Simulation summary

Crystal & Case & Theory & Remark & Result \\
\hline
out-diffusion of carbon at the (100) face of tungsten & 1.2 C atoms/nm², from its most stable site up to 2.15 Å deep to that on the surface & r²SCAN+rVV10 on rescaled rev-vdW-DF2 geometries & the same calculation in rev-vdW-DF2 missed its lab check & Ea (overall, without ZPE) 0.72 eV \\
beryllium segregated at the Cu(111)∥Ru(0001) coincidence interface & one solute atom per 0.72 nm², matched at 13:12 surface cells, rotated by 16.1°, Ru strained by -2.7% and -2.7% & r2SCAN & not checked against measurements; an idealized interface, with no sites tried inside the Ru; the conductor would break within itself first & energy change on moving the solute from a substitutional site in bulk copper to the ruthenium fracture surface (negative if bound) 0.26 eV \\
hydroxylated monoclinic (1̄11) HfO₂ with surface densities of 2.3 × 10¹⁴ cm⁻² terminal OH, 2.3 × 10¹⁴ cm⁻² bridging OH and 2.3 × 10¹⁴ cm⁻² H₂O & Mg atom (in C5H5Mg; bonded to 5 C, and to 3 O of the surface) of the adsorbed product of the step O-H* + MgCp2 → O-Mg(C5H5)* + CpH, coverage 0.76 per nm² & PBEsol ΔSCF on r²SCAN+rVV10 geometries & its lab check passed, but had no case like this; its calibration, in a metal, may not carry over; the product may have lower forms & Mg 2p3/2 binding energy (referenced to the vacuum level of the adsorbate-free surface, calibrated to one measured line) 54.76 eV \\
metathesis reaction GaH₂F + AlH₃ → GaH₃ + AlH₂F in the gas phase & - & ωB97X-D3(BJ) & - & r(Ga–F) of the reacting bond in the first reactant 1.76 Å; first-reactant Mayer bond order for the Ga–F bond that undergoes reaction 0.95; Hirshfeld partial charge on the Ga atom of the first reactant 0.54 e; Al–H interatomic distance for the bond undergoing reaction in the second reactant 1.59 Å; Mayer bond order of the reacting Al-H bond in the second reactant 0.95; Hirshfeld charge of the aluminum atom in the second reactant 0.49 e \\
reaction Rh(acac)(cod)* → Rh(cod)* + acac* on Rh(111) precovered with 11.4 Al per nm² & 1.57 nm² cell, acac: acetylacetonate, cod: 1,5-cyclooctadiene & rev-vdW-DF2 & this method missed its lab check on clean surfaces' barriers; the layer has a lower arrangement that the search missed; the search may have missed a lower arrangement of the layer & apparent activation barrier, referenced to the gas-phase reactant -4.08 eV \\
the reaction Hf(CH3)2Cp2* → Hf(cyclo[CCHCHCHCH])(CH3)2(Cp)* + H* on Hf/N-terminated HfN(100) & - & harmonic transition-state theory on r²SCAN+rVV10//rev-vdW-DF2 & the same calculation in rev-vdW-DF2 missed its lab check on barriers; the saddle has no imaginary mode on a rigid slab & 300 °C reverse rate constant per site at unit coverages, log10(k/s⁻¹) -11.4; log10 of the fraction of gas-phase collisions with the surface that lead to reaction at 300 °C 0.0 \\
bare C54-TiSi2(001) & surface Si atom (bonded to 2 Si and 4 Ti, and to Si of the adsorbate; 0.1 Å above the adsorbate-free surface's top heavy atom; one of 2 alike) beside reacted SiH3Cl (split into SiH3 (on Si and Ti) and Cl (on Ti)), coverage 0.64 per nm² & r²SCAN ΔSCF on r²SCAN+rVV10 geometries & its lab check passed, but had no case like this; the thin slab distorts; the surface is metastable, as it has a lower form; other products may be lower & Si 2p3/2 core-level binding energy relative to EF (calibrated against one experimental peak) 99.16 eV; XPS chemical shift of Si 2p3/2 from the substrate component 0.18 eV; Si 2p3/2 CLS in the initial-state approximation, relative to the substrate peak 0.24 eV; final-state contribution to the Si 2p3/2 core-level shift relative to the substrate peak -0.06 eV \\
amorphous Ga₂O₃ & O atom (bonded to 3 Ga; 3.09 Å from the defect) at interstitial H (charge -1; as a hydroxyl; nearest metals Ga at 2.4 Å, Ga at 2.4 Å, Ga at 2.5 Å, Ga at 3.0 Å and Ga at 3.2 Å) & LAK on r²SCAN geometries & such values missed their lab check; a learned potential made the glass; metals trap two of the electrons & oxygen-17 quadrupolar coupling C_Q 3.70 MHz \\